Simulation summary

Task: estimate the DFT-HSE06 result for the manganese pyroarsenate(010) surface (space group C2/m, #12) (outermost layer Mn, subsurface 2 O, from the bulk band edges).
Answer: E_vac − E_VBM 6.88 eV

Task: estimate the DFT-r2SCAN result for the (10-10) surface of CaPd5 (space group P6/mmm) (ending in Pd over 2 Pd).
Answer: workfunction 5.27 eV

Q: What does DFT-HSE06 give for a F_{O} center in BaMgTe2O7 (space group Ama2, #40) (8c site (0.01, 0.34, 0.81))?
A: The transition level ε(+1/-1) measured from the VBM is 2.56 eV and the transition level ε(+1/-1) measured down from the CBM is 1.25 eV.

Task: estimate the r2SCAN+rVV10 with HSE06 band edges result for a V_{Mg} center in MgCdTeSe (space group R3m, #160) (remark: further charges may be stable).
Answer: zero-phonon line energy E_ZPL for capture of an electron by the defect with charge -1 1.25 eV

Q: What does r2SCAN+rVV10 give for the USbTe(100) surface (space group P4/nmm, #129) (outermost layer USbTe, subsurface USbTe)?
A: The E_surf is 1.06 J m⁻².

Q: What does r2SCAN with HSE06 band edges give for interstitial H in BaPbF6 (space group R-3)?
A: The zero-phonon line energy E_ZPL for capture of a hole by the defect with charge -1 is 3.94 eV, the reorganisation energy λ for hole capture by a centre of charge -1 is 2.10 eV, the peak photon energy emitted if hole capture by the -1 charge state is radiative is 1.85 eV and the emission bandwidth at room temperature for hole capture by a center of charge -1 is 0.81 eV.

Q: What does r2SCAN with HSE06 band edges give for a N_{O} center in Mg3WO6 (space group R-3, #148) (18f site at (0.02, 0.19, 0.89)) (remark: further charges may be stable)?
A: The transition level ε(+3/+2) measured from the VBM is 0.80 eV, the transition level ε(+3/+2) measured down from the CBM is 4.00 eV, the transition level ε(+2/+1) measured from the VBM is 1.79 eV, the transition level ε(+2/+1) measured down from the CBM is 3.02 eV, the transition level ε(+1/-1) measured from the VBM is 1.85 eV and the transition level ε(+1/-1) measured down from the CBM is 2.95 eV.

Task: estimate the r2SCAN with HSE06 band edges result for a W_{Sb} center in lithium hexafluoroantimonate (space group R-3, #148) (remark: further charges may be stable).
Answer: emission bandwidth at room temperature for hole capture by a center of charge 0 0.84 eV